First-principles data

reaction RhCp(CO)2* → Rh(cyclo[CCHCHCHCH])(CO)2* + H* on Si-terminated MnP-type RhSi(011) (axes b < a < c); RPBE//rev-vdW-DF2 (remark: this method puts whole depositions too far uphill); ΔrE for separately adsorbed species -0.14 eV
CH3CH(CH3)OH on W(110); rev-vdW-DF2 (remark: this method missed its lab check); adsorbate binding energy (negative = attractive) -1.04 eV; E_form (ref. CH4(g), H2O(g), H2(g)) 1.09 eV
otherwise H-covered Si(001)-2×1, band of the rock of SiH3 bonded to Ge (2 modes per cell) at the reacting site after the step SiH3Cl(g) → SiH3* + Cl* (at neighbouring atoms of two dimers in one row (bare Ge and bare Ge)), 2.4 nm² cell; r²SCAN+rVV10 (remark: the product may have lower forms); min. harmonic freq. in the band 507 cm⁻¹; harmonic wavenumber of the highest mode in the band 514 cm⁻¹
blue gold (AuIn2); RPBE + Boltzmann transport with electron-phonon scattering (remark: the same calculation in r2SCAN missed its lab check on Hall coefficients for a constant mean free path); ordinary Hall coefficient R0 in the weak-field limit at 295 K (negative for electron-like carriers) 0.698 ×10⁻¹⁰ m³/C; Hall mobility limited by electron-phonon scattering at T = 295 K 7.1 cm²/(V s)
niobium cluster (n = 6) on a monolayer MoS2 support, most favorable adsorption geometry found, cluster unreacted with the surface; DFT-PBEsol (remark: the same calculation in r2SCAN+rVV10 missed its lab check; the program warned about an electronic state); energy released per atom on forming the adsorbed cluster from free gas-phase atoms (positive if exothermic) 5.63 eV
polar orthorhombic (Pca21) Hf0.5Zr0.5O2 with Lu on 12.5% of the cation sites and Ta on 12.5% of the cation sites, stress-free, one quasi-random Hf12Zr12Lu4Ta4O64 cell, uniform polarization reversal with the polar and spacer layers swapping roles; DFT (LDA) (remark: not checked against measurements; another path to the same state is lower); energy barrier for polarization reversal 123.9 meV per formula unit
amorphous Si40C44H60 (SiC:H, [H] = 42 at.%), reaction Si-Si + NH3 → Si-NH2 + H-Si of one molecule with one Si-Si bond, at one 2.39 Å bond picked for a low product, with the attacked Si bonded to 1 H, 2 C and 1 Si, and the leaving Si to 2 C and 2 Si at angles of 95°, 115° and 130° to the bond; r²SCAN+rVV10 (remark: barely checked against measurements; the glass is a bond-switching model; other bonds change too; probably about 0.2 eV too low, to judge by coupled cluster on molecules); energy of the activated complex relative to the free gas and the bare glass 3.24 eV; reaction barrier measured from the molecule's most stable state beside the bond 3.35 eV
the reaction CH3CH2CH2CH2* → CH3CH2CH2CH* + H* on N/Ti-terminated TiN(100); rev-vdW-DF2; C-H separation at the saddle point for the dissociating bond 1.84 Å; TS imaginary mode frequency with a frozen slab (absolute value) 584 cm⁻¹; net adsorbate charge at the transition state from Bader analysis -0.13 e; zero-point energy correction to the forward activation energy -0.10 eV
ZrO2 with the monoclinic P21/c structure, Ba acceptors on 3.12% of the cation sublattice, O-site vacancies (1.56%) providing charge compensation, Zr31BaO63 SQS supercell, one configuration, matched to the polar phase's (001) plane at -2% biaxial strain, own lowest-energy orientation; r²SCAN+rVV10; calculated density 6.028 g/cm3; effective polar-mode frequency 359 cm⁻¹
perovskite-phase DyAlO3, orthorhombic Pnma, zero stress; r²SCAN+rVV10 (remark: not checked against measurements); effective CN of Al atoms 6; maximum Al displacement from the ideal position 0.00 Å; maximum O displacement from the ideal position 0.45 Å
CH3N adsorbed on the Si-terminated HfSi(210) surface (b < c < a); rev-vdW-DF2; net Bader charge of the adsorbate -1.34 e; adsorbate-induced work function change, one adsorbate per 1.07 nm² -0.28 eV; highest harmonic vibrational frequency of the adsorbate 2970 cm⁻¹
amorphous Si3N4 with surface densities of 4.3 NH2 and 4.3 NH per nm², reaction N-[C4H8O]* + Mo(NtBu)2(NMe2)2 → N-Mo(NtBu)2(NMe2)* + [C4H8O]NMe2* (Mo(NtBu)2(NMe2)2 = bis(tert-butylimido)bis(dimethylamido)molybdenum) at a full inhibitor layer of butanal (bound by butanal → C4H8O*; 0.9 per nm²), supercell area of 1.16 nm²; r²SCAN+rVV10 (remark: not checked against measurements; from a constrained structure, not a true saddle; its edge-sharing tetrahedra may be unusually reactive; one patch of a glass that a learned potential made; the slab has a lower form); transition-state energy relative to the separated reactants 4.07 eV
pristine (111) face of Cu2O, ordered monolayer of the carboxylic acid C12H24O3 (R-COOH → RCOO* + H*, R = 11-hydroxyundecyl, H* on a surface anion); optB88-vdW on rev-vdW-DF2 geometries (remark: not checked against measurements; a non-stoichiometric surface may be more stable; a small difference, which magnifies errors; at one density or more, not every molecule is bonded to the surface; at one density or more, protons moved, so the layer isn't quite the equation's product; at one density or more, includes a rearrangement of the surface); incremental reaction energy per added molecule (3.23 → 4.84 nm⁻², negative if exothermic) -2.5 eV
SF6/H(1 ML, fcc)/Ru(0001), molecularly adsorbed at 0.99 per nm²; vdW-DF2 (remark: not checked against measurements); electronic adsorption energy ΔE_ads, exothermic negative -0.23 eV
an isolated pair of neutral Mo atoms, lowest electronic state found, classical scattering by the repulsive part of the potential, by centre-of-mass energy; scalar-relativistic ωB97M-V (remark: not checked against measurements); diffusion cross-section Q⁽¹⁾ at E = 100 eV 4.33 Å²; diffusion cross-section Q⁽¹⁾ at E = 300 eV 2.95 Å²; diffusion cross-section Q⁽¹⁾ at E = 1000 eV 1.74 Å²; diffusion cross-section Q⁽¹⁾ at E = 3000 eV 0.917 Å²
α-cristobalite SiO2(101) slab with 4.9 single Si–OH groups per square nanometer of surface, reaction O-InMe2* + H → O-InMe(CH2)* + H2 (hydrogen abstraction by a radical; following O-H* + InMe3 → O-InMe2* + CH4; the grafted In is bonded to one O and one OH of the surface), simulation cell of area 1.63 nm²; RPBE//r²SCAN+rVV10 (remark: not checked against measurements); activation energy from the adsorbed state 0.26 eV; transition-state energy relative to the separated reactants 0.30 eV; reverse activation barrier Ea,r with respect to the adsorbed products 0.36 eV; overall energy barrier including desorption (largest rise from any state to a subsequent one) 0.30 eV
the reaction CH3CH2CH2CH3* → CH3CH2CH2CH2* + H* on Mo(110); r²SCAN+rVV10//rev-vdW-DF2 (remark: the same calculation in rev-vdW-DF2 missed its lab check); barrier height from the adsorbed reactant to the transition state 0.70 eV; transition-state level on the energy profile, with the gas-phase reactant as zero 0.10 eV
monoclinic O2Zr, Zr-site Cu (Cu_Zr), charge +2, spin 3/2, about C1 symmetry, nucleus: O with 3 Zr at 2.09 to 2.16 Å, 3.93 Å from the atom with the most spin; r²SCAN on HSE06 geometries (remark: a lower, rearranged state exists; the ground state is unsure; the sign means little, as η is near 1); e²qQ/h for ¹⁷O -1.43 MHz
aqueous cleavage of the B-N bond of B(OH)2-NHB(NH2)2 (a cluster model of boron nitride) by acid hydrolysis with H3O⁺, 3 additional explicit H₂O, etchant at 1 mol L⁻¹, associative reaction path; B3LYP-D4/C-PCM (remark: this method missed its lab check); rise in G at 25 °C evaluated between the same two points as the ωB97M-V barrier 49.7 kJ mol⁻¹
third transition state in the aqueous cleavage of the Si-F bond of Si(OH)F2-F by water, 3 further explicit waters, in pure water, associative path; at this point: Si-F breaks; B3LYP-D4/C-PCM; Si–F_LG distance (LG: leaving group) 2.329 Å; unsigned wavenumber of the imaginary mode 156 cm⁻¹
Au3Zn (R2), r2SCAN-relaxed structure, c < b < a; r²SCAN + Boltzmann transport with a constant mean free path (remark: this method missed its lab check; the bands' parts of the mean Hall coefficient nearly cancel, so unequal scattering could change even its sign); ordinary low-field Hall coefficient RH for B ∥ a at 295 K (negative for electrons) 1.39 ×10⁻¹⁰ m³/C; normal Hall coefficient at 295 K (low field along b, negative for n-type conduction) 3.82 ×10⁻¹⁰ m³/C; ordinary weak-field Hall coefficient at 295 K with the field along the c axis (negative for electron-like carriers) 4.67 ×10⁻¹⁰ m³/C; 295 K ordinary Hall coeff. (low field, avg. over directions, − for electrons, + for holes) 3.29 ×10⁻¹⁰ m³/C
gaseous TiCl3(OSiH3), name: trichloro(siloxo)titanium; ωB97M-V without VV10//ωB97X-D3(BJ); dipole moment μ 2.49 D
+2 charge state of the peroxide created when holes self-trap in amorphous 2:1:1 In-Ga-Zn oxide, within a few Å of an O site at EV, initially d(O–Zn) = 1.90 Å, d(O–Ga) = 1.97 Å and d(O–In) = 2.05 Å; hybrid DFT (HSE06) (remark: a learned potential made the glass; not checked against measurements, and a related check on crystals missed; a single hole may be bound too weakly; one site in one model); defect correlation energy U_eff -0.54 eV
CH2CHOH on Co(0001); RPBE//rev-vdW-DF2 (remark: the same calculation in rev-vdW-DF2 missed its lab check); adsorbate binding energy (negative = attractive) 0.02 eV; E_form (ref. CH4(g), H2O(g), H2(g)) 3.18 eV
bixbyite In2O3, In-site Li (Li_In), charge -1, spin 1/2, on the In site with 6 O at a mean 2.19 Å, about C1 symmetry, nucleus: In with 6 O at 2.13 to 2.28 Å, 4.77 Å from the atom with the most spin; hybrid DFT (HSE06) (remark: this charge is never the stable one); CQ(¹¹⁵In) -95.1 MHz; nuclear quadrupole coupling asymmetry η 0.88; ∫(ρ↑ − ρ↓) dV over the atom's Voronoi cell 0.000 electrons; spin-up minus spin-down s occupation in the atom's PAW sphere -0.001 electrons; Nd↑ − Nd↓ in the atom's PAW sphere 0.002 electrons
unsupported (100) nanosheet comprising 6 cationic layers of orthorhombic Pca21-Hf0.5Zr0.5O2, polar c axis, alternating Hf and Zr planes, 2 O adsorbed as peroxide on each surface per 26 Å² cell; HSE06 on r²SCAN+rVV10 geometries (remark: not checked against measurements; the k-mesh can miss a band edge); χ (bulk CBM, P⁺ surface) 4.22 eV; electron affinity from the bulk CBM at the negative polar surface 4.38 eV
dissociation of cyclo[CH(SiI)CHCHCHCH]* into cyclo[CH(Si)CHCHCHCH]* and I* on the Ni-terminated (100) slab of δ-Ni2Si (b < a < c); r²SCAN+rVV10//rev-vdW-DF2 (remark: the same calculation in rev-vdW-DF2 missed its lab check); barrier height from the adsorbed reactant to the transition state 0.20 eV
underdense amorphous InGaZnO4 of density 5.53 g/cm³, O atom (bonded to 2 In and 1 Zn; 3.63 Å from the defect) at an O vacancy (charge +2; the missing O was bonded to 2 Ga and 3 Zn; nearest metals Zn at 2.1 Å, Ga at 2.2 Å, Zn at 2.4 Å, Zn at 2.4 Å and Ga at 2.8 Å); DFT (r2SCAN) (remark: not checked against measurements; a learned potential made the glass; includes a lasting rearrangement of the glass; without the cell's charged background, about 0.2 eV higher per unit of positive charge; with the core hole its sign may differ); O 1s XPS binding energy shift (initial-state approximation) referenced to the mean of all O sites in the defect-free film -0.32 eV; change in the atom's initial-state O 1s binding energy on introducing the defect 0.14 eV
the reaction AlH2I* → AlHI* + H* on Al-terminated Al3Ti(110); optB88-vdW//rev-vdW-DF2 (remark: the same calculation in rev-vdW-DF2 missed its lab check); barrier height from the adsorbed reactant to the transition state 0.43 eV; transition-state level on the energy profile, with the gas-phase reactant as zero -1.57 eV
zincite (OZn), Li–vacancy defect pair (Li_Zn–V_Zn), spin-1/2 center with charge -2 and roughly C1 symmetry; r²SCAN on HSE06 geometries; total spin-up minus spin-down population of the Li atoms 0.00 electrons; total spin-up minus spin-down population of the O atoms 0.97 electrons; total spin-up minus spin-down population of the Zn atoms 0.04 electrons
gaseous CoI(CO)2, name: dicarbonyliodocobalt; binary-encounter-Bethe (BEB) theory on Hartree-Fock orbitals with an ωB97M-V threshold (remark: not checked against measurements; its ionization threshold is unsure; Hartree-Fock's electronic state may differ from DFT's); total electron-impact ionization cross section at 10 eV 0.332 Å²; total electron-impact ionization cross section at 12 eV 1.52 Å²; total electron-impact ionization cross section at 15 eV 3.22 Å²; total electron-impact ionization cross section at 20 eV 5.51 Å²; total electron-impact ionization cross section at 30 eV 9.11 Å²; total electron-impact ionization cross section at 50 eV 12.0 Å²
the gas-phase protolysis Ir(acac)(CO)2 + N2H4 → Ir(NH2NH)(CO)2 + Hacac, Hacac: acetylacetone (enol), acac: acetylacetonate; PW6B95-D3(BJ)//ωB97X-D3(BJ) (remark: the same calculation in ωB97M-V missed its lab check on transition metals' reaction enthalpies); ΔH of reaction at 298 K 73.0 kJ mol⁻¹